Calculated properties

According to r²SCAN, neutral Va_Ag in Rb₂ThAg₂Se₄ (C2/m) (27-atom cell, from the pure elements) has a defect formation energy of 1.1 eV.

At the HSE06 level, a neutral Ge vacancy in Y2Co3Ge (P63/mmc) (36-atom cell) shows a DOS within ~0.4 eV of EF of 0.322 states/eV per atom, a spin polarisation near the Fermi level of 4.63 %, a total spin magnetic moment of the cell of 25.94 μ_B and a max. atomic spin moment ms of 1.913 μ_B.